Computed values

orthorhombic TaMo2ReS8 (space group Pmm2)
functional: r²SCAN+D3(BJ)
length of lattice vector a: 3.236 Å
b: 11.97 Å
c lattice constant: 5.558 Å

calcite-type ScBO3 (space group R-3c), Sn substituting for Sc, 25% Sn
functional: GGA-PBEsol
length of lattice vector a: 4.816 Å
c lattice constant: 15.46 Å
⟨d⟩ from the doped site to its 6 NNs: 2.261 Å
atomic volume change ΔΩ/Ω0: 3.795 %